| crystal | symmetry | functional | result |
|---|---|---|---|
| CuO7S2 | P-1 | r2SCAN | hole mass (at 4° from a) 12 m_e |
| KRhTeO6 | P312 | r2SCAN | hole mass (in the ab plane) 5.2 m_e; hole mass (along c) 11 m_e |
| NiO6V2 | P42/mnm | r2SCAN+U | hole mass (in the ab plane) 2.5 m_e; hole mass (along c) 3.4 m_e |
| C6H10Br2Cl2CuN8 | P21/c | r2SCAN+rVV10 | hole mass (along c) 0.66 m_e; hole mass (along b) 2.1 m_e |
| AgBr6CsPt | P312 | r2SCAN+rVV10 | hole mass (in the ab plane) 11 m_e; hole mass (along c) 15 m_e |
| Cs3O5Rb3Zn2 | Cm | r2SCAN | hole mass (at 20° from [101]) 10 m_e; hole mass (along b) 20 m_e |
| MnO4Ta | C2/m | r2SCAN+U | hole mass (along b) 4.1 m_e; hole mass (at 4° from a) 14 m_e |
| AsAuOSe | P21 | r2SCAN | hole mass (along a) 0.77 m_e; hole mass (along b) 2.9 m_e |
| HfSe6Zr2 | P-3m1 | r2SCAN+rVV10 | hole mass (in the ab plane) 1.4 m_e; hole mass (along c) 0.24 m_e |
| BrH3Sr2 | P-3m1 | r2SCAN | hole mass (in the ab plane) 0.27 m_e; hole mass (along c) 4.2 m_e |
| C16H20N2O6 | P-1 | r2SCAN+rVV10 | hole mass (at 10° from the normal to the bc plane) 3.6 m_e; hole mass (at 21° from b) 16 m_e |
| C15H11ClO2 | P-1 | r2SCAN+rVV10 | hole mass (at 3° from the normal to the bc plane) 2.1 m_e; hole mass (at 2° from [011]) 3.9 m_e |
| Al2Ga3La3O14Sn | P321 | r2SCAN | hole mass (in the ab plane) 4.0 m_e; hole mass (along c) 7.8 m_e |
| F6Hg3Se2V | C2/m | r2SCAN+U+rVV10 | hole mass (at 22° from [10−1]) 14 m_e; hole mass (along b) 30 m_e; hole mass (at 27° from [101]) 33 m_e |
| C4H6O2S4 | P-1 | r2SCAN+rVV10 | hole mass (at 17° from [101]) 2.0 m_e; hole mass (at 22° from [11−1]) 2.3 m_e; hole mass (at 19° from [1−1−1]) 8.8 m_e |
| LiRhP4O12 | C2/c | r2SCAN | hole mass (at 12° from c) 17 m_e; hole mass (along b) 36 m_e; hole mass (at 12° from the normal to the bc plane) 47 m_e |
| Ba3CaPa2N6 | C2/m | r2SCAN | hole mass (at 3° from a) 0.44 m_e; hole mass (along b) 4.4 m_e; hole mass (at 3° from the normal to the ab plane) 6.6 m_e |
| TlZnCrF6 | P312 | r2SCAN+U | hole mass (in the ab plane) 4.7 m_e; hole mass (along c) 2.6 m_e |
| KNaO3Ti | C2/c | r2SCAN | hole mass (at 6° from the normal to the ab plane) 1.7 m_e; hole mass (at 6° from a) 2.2 m_e; hole mass (along b) 47 m_e |
| CaNa2O6Os | P21/c | r2SCAN | hole mass (at 4° from the normal to the ab plane) 5.7 m_e; hole mass (along b) 23 m_e; hole mass (at 4° from a) 33 m_e |
| AuHo3O6 | P-1 | r2SCAN | hole mass (at 27° from [01−1]) 1.5 m_e; hole mass (at 18° from [1−1−1]) 2.0 m_e; hole mass (at 15° from a) 4.3 m_e |
| Br2I2Nb | Immm | r2SCAN+rVV10 | hole mass (along a) 3.5 m_e; hole mass (along c) 12 m_e; hole mass (along b) 29 m_e |
| K2NbO6Ta | P4mm | r2SCAN | hole mass (in the ab plane) 1.2 m_e; hole mass (along c) 49 m_e |
| Cu6S8SiW | P63mc | r2SCAN | hole mass (in the ab plane) 2.1 m_e; hole mass (along c) 1.3 m_e |
| Al2O3 | Pm | r2SCAN | hole mass (at 13° from a) 7.5 m_e; hole mass (along b) 7.8 m_e; hole mass (at 13° from the normal to the ab plane) 11 m_e |
| FrGaH3 | C2/m | r2SCAN | hole mass (at 17° from a) 1.1 m_e; hole mass (along b) 5.6 m_e; hole mass (at 17° from the normal to the ab plane) 8.1 m_e |
| PbYbF6 | C2/m | r2SCAN | hole mass (along b) 3.7 m_e; hole mass (at 13° from the normal to the ab plane) 13 m_e; hole mass (at 13° from a) 16 m_e |
| CdLi2S4U | P2/m | r2SCAN | hole mass (along b) 0.65 m_e; hole mass (at 5° from [101]) 14 m_e |
| Ba3Pb2Cl10 | R-3m | r2SCAN+rVV10 | hole mass (in the ab plane) 2.1 m_e |
| CrO7P2 | P21 | r2SCAN+U | hole mass (along b) 4.5 m_e; hole mass (at 4° from c) 5.9 m_e; hole mass (at 4° from the normal to the bc plane) 8.6 m_e |
| AgPS4 | P-1 | r2SCAN+rVV10 | hole mass (at 6° from [1−11]) 1.3 m_e; hole mass (at 3° from [011]) 1.7 m_e; hole mass (at 25° from a) 2.4 m_e |
| Ca2CrTaO6 | C2/m | r2SCAN+U | hole mass (at 4° from the normal to the bc plane) 2.6 m_e; hole mass (along b) 6.4 m_e; hole mass (at 4° from c) 6.4 m_e |